{"formula": "H2S on AlN(0001) covered by F at three-quarters of a monolayer, counted per top Al atom", "case": "associative (non-dissociative) adsorption at 1.00 nm⁻²", "xc": "HSE06-D3//r2SCAN+rVV10", "remark": "not checked against measurements; the slab has an unscreened polarization field; a bond of the surface opens", "electronic adsorption energy ΔE_ads, exothermic negative [eV]": -1.92}
{"formula": "bare NiAl(110) surface", "case": "intact adsorbed NH3, surface coverage 1.08 nm⁻²", "xc": "r2SCAN on r2SCAN+rVV10 geometries", "work function after adsorption [eV]": 3.74}
{"formula": "single Co atom on unsupported monolayer hexagonal BN with a six-atom ring hole passivated by 6 H, one per rim atom", "case": "at the top of the penetration barrier", "xc": "r2SCAN+rVV10", "energy penalty for distorting the sheet [eV]": 0.95}
{"formula": "O impurity on an interstitial site at the 35.4° Σ27 (1 -4 1)/(-11 -4 5) asymmetric boundary in bcc W", "case": "site ranked 3 of 88 by stability with a machine-learned interatomic potential (1 = most stable), 0.78 solute atoms/nm²", "xc": "r2SCAN + Landauer transport", "remark": "this method missed its lab check on pure metals' clean boundaries", "increase in resistance-area product over the clean boundary [fΩ m²]": 0.089, "ASR (area-specific resistance) [fΩ m²]": 1.54, "average electron reflection coefficient, incident from the (1 -4 1) grain [%]": 57.4, "average electron reflection coefficient, incident from the (-11 -4 5) grain [%]": 56.4, "Landauer–Büttiker conductance per unit area [×10¹⁵ S/m²]": 0.3691}